Computed values

formula	space group	system	theory	remark	result
orthorhombic lanthanum gallium oxide	-	point defect Sr_La, 1 out of 8	r2SCAN+D3(BJ)-ATM	-	net spin moment of the cell 0.999 μB; largest spin moment on one atom 0.055 μB
monoclinic Ba2ZnO3	C2/c	point defect P_O (site 3 of 4), 1 out of 12	AM05	-	net spin moment of the cell 1 μB; largest spin moment on one atom 0.589 μB
monoclinic In6GaAlN8	Pm	neutral point defect V_N (site 6 of 8), 32 atoms/cell	vdW-DF2	doubtful	net spin moment of the cell 0.135 μB; largest spin moment on one atom 0.009 μB
orthorhombic Ba2WO5	Pnma	point defect Ag_W, 1 out of 4	r2SCAN+rVV10	-	net spin moment of the cell 1 μB; largest spin moment on one atom 0.350 μB
α-PbO2-type germanium(IV) oxide	-	point defect B_Ge, 1 out of 8	vdW-DF2	-	net spin moment of the cell 0.999 μB; largest spin moment on one atom 0.323 μB
GaAl6N7	Imm2	C substituting for N (site 1 of 4), 7.14% C	DFT-PBEsol	doubtful: the moment doesn't fit the electron count, so bands are partly filled on this k-mesh	net spin moment of the cell 0.872 μB; largest spin moment on one atom 0.248 μB
NaGaBr4	Pnma	S substituting for Br (site 1 of 3), 1 in 16	DFT-r2SCAN	-	net spin moment of the cell 1 μB; largest spin moment on one atom 0.597 μB
Zn2TiO4	Fd-3m	Al substituting for Zn, 1 in 8	DFT-HSE06	-	net spin moment of the cell 1 μB
rhombohedral Pb3SnO6	R-3	point defect In_Pb (site 1 of 2), 16.7% In doping	DFT-r2SCAN	-	net spin moment of the cell 1 μB; largest spin moment on one atom 0.122 μB
Ga3AlP3Sb	P3m1	Ni substituting for Ga (site 2 of 6), 1 in 18	HSEsol	doubtful	net spin moment of the cell 1.001 μB
τ-MnAl	P4/mmm	Au substituting for Mn, 1 in 16	DFT-PBEsol	doubtful	net spin moment of the cell 33.05 μB
In2Si2O7	Fd-3m	W substituting for In, 1 in 8	DFT-PBEsol	doubtful: the moment doesn't fit the electron count, so bands are partly filled on this k-mesh	net spin moment of the cell 1.57 μB; largest spin moment on one atom 0.809 μB
Rb6AlSb3	P21/m	neutral Sb vacancy (8-fold site), 40-atom cell	DFT-PBEsol	-	net spin moment of the cell 0.963 μB; largest spin moment on one atom 0.116 μB
B-type gadolinium sesquioxide	-	point defect H_O (site 3 of 5), 1 out of 18	DFT-r2SCAN	-	net spin moment of the cell 85 μB; largest spin moment on one atom 6.822 μB
monoclinic NbSeBr3	P2/c	neutral point defect Nb_i, 40 atoms/cell	DFT-PBEsol	-	net spin moment of the cell 0.965 μB; largest spin moment on one atom 0.944 μB
monoclinic Y4Sc3InN8	P2/m	neutral point defect V_Sc (site 1 of 2), 32 atoms/cell	DFT-r2SCAN	-	net spin moment of the cell 2.955 μB; largest spin moment on one atom 0.387 μB